Calculated properties

Calculations on the Hf_Zr-Ti_Zr complex in m-ZrO2 (charge -1, spin 1/2, about C1 symmetry, nucleus: Zr with 7 O at 2.06 to 2.29 Å, 3.43 Å from the atom with the most spin) with HSE06 hybrid DFT (remark: not checked against measurements) yield a ⁹¹Zr quadrupole coupling constant CQ of -20.2 MHz and a η_EFG of 0.39.
Calculations on the N_O-N_O complex in ZrHfO4 [Pc, no. 7] (polar orthorhombic phase, Hf and Zr in alternate (001) planes, charge +3, spin 1/2, on the O site with 2 Hf and 1 Zr at a mean 2.11 Å and the O site with 2 Hf and 2 Zr at a mean 2.19 Å, about C1 symmetry, nucleus: Zr with 5 O at 1.97 to 2.20 Å and 2 N at 2.26 to 2.42 Å, 2.42 Å from the atom with the most spin) with DD-PBE0 on HSE06 geometries yield a ⁹¹Zr quadrupole coupling constant CQ of -57.8 MHz and an integrated spin magnetization in the atom's Voronoi volume of 0.060 electrons.